Computed values

Crystal  Space group  Theory  Energy of mixing from RbCdCl3 and KCdCl3 in the Pm-3m structure [meV/atom]
RbKCd2Cl6  P4/mmm  DFT (PBE)  -0.001